{"compound": "Fe₃SnGe", "space_group": "R3m", "method": "DFT-PBE", "lattice constant a [Å]": 5.183, "lattice constant c [Å]": 19.32, "density [g/cm³]": 7.955, "mean distance to the nearest neighbour [Å]": 2.553, "shortest distance from Sn to its first shell of neighbours [Å]": 2.601, "longest distance from Sn to its first shell of neighbours [Å]": 2.774}